First-principles data

- tetragonal Si<sub>5</sub>C<sub>4</sub>Ge (space group #119), uniaxial strain ∥ [001]: +1.5%: MACE-MPA-0 (machine-learned potential) energy relative to the unstrained structure 1.538 meV/atom, applied uniaxial stress (σ > 0 for tension) 2.658 GPa
- rhombohedral MoSeTe (space group #160), (0001) in-plane biaxial strain of +1.2%: PBE+D3(BJ) energy relative to the unstrained structure 3.234 meV/atom, average in-plane stress (tensile positive) 2.104 GPa
- PtCu6 (space group R-3m), -3% biaxial strain in the (0001) plane, other dimensions held: GFN1-xTB (tight binding) energy relative to the unstrained structure 18.03 meV/atom, average in-plane stress (tensile positive) -7.316 GPa
- monoclinic Co<sub>3</sub>NiSi<sub>4</sub> (space group #4), (100) in-plane biaxial strain of +4.5%: GGA-PBE energy relative to the unstrained structure 43.92 meV/atom, average in-plane stress (tensile positive) 13.23 GPa
- hexagonal In<sub>3</sub>V<sub>3</sub>N<sub>8</sub> (space group #174), (0001) in-plane biaxial strain of -2.4%: PET-OMat-S+D3(BJ) (machine-learned potential) energy relative to the unstrained structure 9.454 meV/atom, average in-plane stress (tensile positive) -4.287 GPa
- trigonal Ga<sub>6</sub>N<sub>5</sub>P (space group #156), (0001) in-plane biaxial strain of +3%: GFN1-xTB (tight binding) energy relative to the unstrained structure 13.43 meV/atom, average in-plane stress (tensile positive) 4.690 GPa
- rhombohedral InGaAs<sub>2</sub> (space group #160), (0001) in-plane biaxial strain of -3%: PET-OMAD-S+D3(BJ) (machine-learned potential) energy relative to the unstrained structure 18.25 meV/atom, average in-plane stress (tensile positive) -4.082 GPa
- CuAu-ordered InGaSb<sub>2</sub>, uniaxial strain ∥ [110]: +2%: AM05 energy relative to the unstrained structure 1.782 meV/atom, applied uniaxial stress (σ > 0 for tension) 0.937 GPa
- SnAsSe<sub>3</sub>, free-standing 2D crystal, +2.4% in-plane uniaxial strain perpendicular to the shortest lattice vector: SevenNet-l3i5 (machine-learned potential) energy relative to the unstrained structure 1.050 meV/atom, uniaxial stress (tension positive) 0.314 N/m
- Zn2SSe (space group P3m1), +3% biaxial strain in the (0001) plane: SevenNet-l3i5 (machine-learned potential) energy relative to the unstrained structure 14.05 meV/atom, average in-plane stress (tensile positive) 3.250 GPa
- SnGeGaSb3Te8 (space group Pm), +1.2% uniaxial strain along [010]: LDA (remark: doubtful) energy relative to the unstrained structure 0.634 meV/atom
- rhombohedral CdZn<sub>4</sub>S<sub>5</sub> (space group #160), uniaxial strain ∥ [0001]: +1.5%: Stillinger-Weber (force field) energy relative to the unstrained structure 1.170 meV/atom, applied uniaxial stress (σ > 0 for tension) 1.171 GPa
- orthorhombic Ga<sub>5</sub>AlP<sub>3</sub>As<sub>3</sub> (space group #25), uniaxial strain ∥ [001]: +1%: PET-OMat-S (machine-learned potential) energy relative to the unstrained structure 0.561 meV/atom, applied uniaxial stress (σ > 0 for tension) 0.810 GPa
- trigonal Ge<sub>3</sub>Si (space group #156), (0001) in-plane biaxial strain of +2.4%: MACE-MPA-0 (machine-learned potential) energy relative to the unstrained structure 13.39 meV/atom, average in-plane stress (tensile positive) 3.760 GPa
- SnSb<sub>2</sub>Te<sub>4</sub>, free-standing 2D crystal, biaxial in-plane strain ε = +1.5%: GGA-PBEsol energy relative to the unstrained structure 3.199 meV/atom, average in-plane stress σ<sub>2D</sub> (+ tensile, − compressive) 1.472 N/m
- trigonal Zn<sub>3</sub>S<sub>2</sub>Se (space group #156), (0001) in-plane biaxial strain of +3.6%: GGA-PBEsol energy relative to the unstrained structure 22.45 meV/atom, average in-plane stress (tensile positive) 4.807 GPa
- tetragonal BaPbSn<sub>2</sub>O<sub>6</sub> (space group #123), shear strain of +1.2% between the [110] and [001] directions: PET-OMAD-S (machine-learned potential) energy relative to the unstrained structure 0.508 meV/atom, shearing stress 0.973 GPa
- ReMoS<sub>4</sub>, free-standing 2D crystal, -0.8% in-plane uniaxial strain perpendicular to the shortest lattice vector: PET-OMAD-S (machine-learned potential) energy relative to the unstrained structure 0.697 meV/atom, uniaxial stress (tension positive) -0.937 N/m
- cubic TiNbCo<sub>4</sub> (space group #216), (110) in-plane biaxial strain of +1.5%: PET-MAD-S 1.6 (machine-learned potential) energy relative to the unstrained structure 6.327 meV/atom, average in-plane stress (tensile positive) 5.433 GPa
- K4PbI6 (space group Pbam), +1% uniaxial strain along [001]: GGA-PBEsol energy relative to the unstrained structure 0.235 meV/atom, applied uniaxial stress (σ > 0 for tension) 0.199 GPa
- rhombohedral C (space group #166), (0001) in-plane biaxial strain of -0.8%: LDA energy relative to the unstrained structure 4.546 meV/atom, average in-plane stress (tensile positive) -10.48 GPa
- tetragonal TaNbO<sub>4</sub> (space group #113), shear strain of +0.75% between the [001] and [100] directions: MACE-MPA-0 (machine-learned potential) energy relative to the unstrained structure 0.149 meV/atom, shearing stress 0.519 GPa
- β-GaSe (space group #194), (0001) in-plane biaxial strain of +0.8%: r2SCAN+D3(BJ) energy relative to the unstrained structure 1.015 meV/atom, average in-plane stress (tensile positive) 0.984 GPa
- tetragonal LiSbSe<sub>2</sub> (space group #141), (100) in-plane biaxial strain of -0.75%: PET-OMat-S+D3(BJ) (machine-learned potential) energy relative to the unstrained structure 1.051 meV/atom, average in-plane stress (tensile positive) -1.041 GPa
- GeSe, free-standing 2D crystal, +2% in-plane uniaxial strain perpendicular to the shortest lattice vector: PET-OMAD-S (machine-learned potential) energy relative to the unstrained structure 0.839 meV/atom, uniaxial stress (tension positive) 0.345 N/m
- orthorhombic CoNiB (space group #46), (001) in-plane biaxial strain of -1.6%: PET-OMat-S (machine-learned potential) energy relative to the unstrained structure 5.405 meV/atom, average in-plane stress (tensile positive) -6.326 GPa
- Rh2Co4Ni (space group Imm2), -2.4% biaxial strain in the (100) plane: PET-OMat-S (machine-learned potential) energy relative to the unstrained structure 16.91 meV/atom, average in-plane stress (tensile positive) -9.777 GPa
- trigonal WMoS<sub>2</sub>Se<sub>2</sub> (space group #156), (0001) in-plane biaxial strain of -1%: r2SCAN+rVV10 energy relative to the unstrained structure 3.257 meV/atom, average in-plane stress (tensile positive) -2.741 GPa
- trigonal Ga<sub>2</sub>AlP<sub>3</sub> (space group #156), shear strain of +2.4% between the [11-20] and [1-100] directions: PET-OMAD-S (machine-learned potential) energy relative to the unstrained structure 1.794 meV/atom, shearing stress 1.173 GPa
- CoNi3Si8 (space group Pmmm), +3.38% shear strain between [001] and [100]: PET-OMat-S (machine-learned potential) energy relative to the unstrained structure 1.473 meV/atom, shearing stress 1.054 GPa
- orthorhombic WMoO<sub>6</sub> (space group #35), uniaxial strain ∥ [001]: +1.5%: GGA-PBE energy relative to the unstrained structure 0.540 meV/atom, applied uniaxial stress (σ > 0 for tension) 0.955 GPa
- tetragonal Ti<sub>2</sub>ZrSnO<sub>8</sub> (space group #82), +2.4% axial strain along [001] at fixed cross-section: rigid-ion Morse (force field) energy relative to the unstrained structure 3.526 meV/atom, applied uniaxial stress (σ > 0 for tension) 4.005 GPa